DFT results

compound, symmetry, system, method, remark, result
AlCoMoW, F-43m, -, PBEsol, -, DOS within ~0.2 eV of E_F 0.343 states/eV per atom; Fermi velocity averaged over the Fermi surface 2.571 10⁵ m/s; G_Hill 96.55 GPa; Hill Young's modulus E_H 255.2 GPa; c11 367.6 GPa; c12 173.8 GPa
Cu5In, C2/m, ε_biax = -3% in the (001) plane, HSE06, -, DOS within ~0.2 eV of E_F 0.232 states/eV per atom; energy difference ΔE with respect to the unstrained lattice 17.79 meV per atom; average of the two in-plane principal stresses (tension taken as positive) -7.651 GPa
AuGaSSe, R3m, -, optB88-vdW, -, DOS within ~0.2 eV of E_F 0.486 states/eV per atom
Nb2Si4TiW, Pmm2, -, r2SCAN, -, DOS within ~0.2 eV of E_F 0.443 states/eV per atom
γ-molybdenum monocarbide, P-6m2, ε_biax = -2% in the (0001) plane, LDA, -, DOS within ~0.2 eV of E_F 0.206 states/eV per atom; Fermi velocity averaged over the Fermi surface 5.677 10⁵ m/s; energy difference ΔE with respect to the unstrained lattice 22.42 meV per atom; average of the two in-plane principal stresses (tension taken as positive) -18.55 GPa
HfSn2Se6, R-3, +1.2% uniaxial strain along [11-20], rVV10, -, DOS within ~0.2 eV of E_F 0.315 states/eV per atom; energy difference ΔE with respect to the unstrained lattice 0.827 meV per atom; applied uniaxial stress (σ > 0 for tension) 0.755 GPa
Al5Mo3, Cmmm, in the Ta3Al5 lattice, PBEsol, -, DOS within ~0.2 eV of E_F 0.786 states/eV per atom
C2Sn2Ta3Ti, P3m1, -, SCAN, -, DOS within ~0.2 eV of E_F 0.426 states/eV per atom
Pt2Y3Zn, P4/mmm, -, r2SCAN+rVV10, -, DOS within ~0.2 eV of E_F 0.540 states/eV per atom
ordered Ta2.5Nb0.5C2, P4/m, pressurized to 3 GPa, r2SCAN, -, DOS within ~0.2 eV of E_F 0.393 states/eV per atom
AuBa2CuO4, P4/mmm, -, PBEsol, -, DOS within ~0.2 eV of E_F 0.636 states/eV per atom; electron spin polarization in an energy window around E_F -27.73 %; maximum site-projected spin moment 0.149 μ_B
Ga2YZn2, I4/mmm, pressurized to 1.5 GPa, HSE06, -, DOS within ~0.2 eV of E_F 0.165 states/eV per atom
AsGa4N3, Pmm2, -, optB88-vdW, -, DOS within ~0.2 eV of E_F 0.090 states/eV per atom
A15 AuTa3, -, uniaxial strain ε = +0.5% along [001], HSE12s, -, DOS within ~0.2 eV of E_F 1.129 states/eV per atom; energy difference ΔE with respect to the unstrained lattice 0.473 meV per atom; applied uniaxial stress (σ > 0 for tension) 1.851 GPa
YAuZnAl2, I4mm, -, PBEsol, -, DOS within ~0.2 eV of E_F 0.398 states/eV per atom; G_Hill 45.27 GPa; Hill Young's modulus E_H 118.0 GPa; c11 153.8 GPa; c12 52.49 GPa; c13 86.60 GPa
S2Se4V3, P-3m1, in the Sn3S2Se4 lattice, LDA, -, DOS within ~0.2 eV of E_F 1.215 states/eV per atom; electron spin polarization in an energy window around E_F 89.65 %; maximum site-projected spin moment 1.298 μ_B
Cd3Pt4Cu, I4/mmm, -, r2SCAN, -, DOS within ~0.2 eV of E_F 0.286 states/eV per atom
C2SSiZr4, P-6m2, -, rSCAN, -, DOS within ~0.2 eV of E_F 0.355 states/eV per atom
CuHfInNi, F-43m, -, HSE06, -, DOS within ~0.2 eV of E_F 0.289 states/eV per atom; Fermi velocity averaged over the Fermi surface 5.835 10⁵ m/s; G_Hill 61.81 GPa; Hill Young's modulus E_H 161.9 GPa; c11 191.1 GPa; c12 117.1 GPa
Cu2GaPd, P4/mmm, -, r2SCAN-L, -, DOS within ~0.2 eV of E_F 0.430 states/eV per atom; Fermi velocity averaged over the Fermi surface 6.513 10⁵ m/s
Sb2Ti5W, P-4m2, -, r2SCAN, "doubtful: the average over energy may be far from the value at the Fermi level itself, and can even change the other way", DOS within ~0.2 eV of E_F 1.388 states/eV per atom
Ba2GaSi3, Pmm2, -, PBEsol, -, DOS within ~0.2 eV of E_F 0.444 states/eV per atom; free-carrier plasma energy averaged over all directions 3.614 eV; orientationally averaged ρλ figure of merit 20.59 10⁻¹⁶ Ω m²
Pd2SnY, Fm-3m, pressurized to 2.5 GPa, PBEsol, -, DOS within ~0.2 eV of E_F 0.510 states/eV per atom; Fermi velocity averaged over the Fermi surface 5.091 10⁵ m/s; free-carrier plasma energy averaged over all directions 4.383 eV; orientationally averaged ρλ figure of merit 14.38 10⁻¹⁶ Ω m²
CSi3, P-4m2, -, PBEsol+D3(BJ), -, DOS within ~0.2 eV of E_F 0.171 states/eV per atom; Fermi velocity averaged over the Fermi surface 4.388 10⁵ m/s; free-carrier plasma energy averaged over all directions 2.389 eV; in-plane Drude plasma frequency 2.608 eV; orientationally averaged ρλ figure of merit 42.11 10⁻¹⁶ Ω m²; ρ_0λ within the basal plane 34.98 10⁻¹⁶ Ω m²
Al3Ga2Mg3Zn, P-62m, -, r2SCAN, -, DOS within ~0.2 eV of E_F 0.280 states/eV per atom
PdSnTe2, R-3m, -, r2SCAN, -, "DOS within ~0.2 eV of E_F 0.540 states/eV per atom; Fermi velocity averaged over the Fermi surface 8.349 10⁵ m/s; free-carrier plasma energy averaged over all directions 6.633 eV; in-plane Drude plasma frequency 6.489 eV; ħω_p,c 6.911 eV; orientationally averaged ρλ figure of merit 10.34 10⁻¹⁶ Ω m²"
NiRu5, P-6m2, "+3.6% uniaxial deformation along [1-100], cell otherwise fixed", HSE06, -, DOS within ~0.2 eV of E_F 0.694 states/eV per atom; energy difference ΔE with respect to the unstrained lattice 27.89 meV per atom; applied uniaxial stress (σ > 0 for tension) 18.59 GPa
zinc silicon arsenide (ZnSiAs2), R3m, pressurized to 3 GPa, r2SCAN, -, DOS within ~0.2 eV of E_F 0.098 states/eV per atom
YScB4, Immm, -, r2SCAN, -, DOS within ~0.2 eV of E_F 0.295 states/eV per atom; free-carrier plasma energy averaged over all directions 5.176 eV; orientationally averaged ρλ figure of merit 11.76 10⁻¹⁶ Ω m²
Sn2Si3C3, Pm, +1% biaxial strain in the (100) plane, HSE06, -, DOS within ~0.2 eV of E_F 0.157 states/eV per atom; energy difference ΔE with respect to the unstrained lattice 2.031 meV per atom; average of the two in-plane principal stresses (tension taken as positive) 2.182 GPa
YScPdCu, Amm2, -, PBEsol, -, DOS within ~0.2 eV of E_F 0.707 states/eV per atom; Fermi velocity averaged over the Fermi surface 3.605 10⁵ m/s; G_Hill 26.96 GPa; Hill Young's modulus E_H 73.49 GPa; free-carrier plasma energy averaged over all directions 3.646 eV; orientationally averaged ρλ figure of merit 15.54 10⁻¹⁶ Ω m²
AlNi2Y, P4/mmm, in the ScNi2Al lattice, r2SCAN, -, "DOS within ~0.2 eV of E_F 0.542 states/eV per atom; Fermi velocity averaged over the Fermi surface 5.179 10⁵ m/s; free-carrier plasma energy averaged over all directions 6.022 eV; in-plane Drude plasma frequency 5.856 eV; ħω_p,c 6.342 eV; orientationally averaged ρλ figure of merit 8.354 10⁻¹⁶ Ω m²"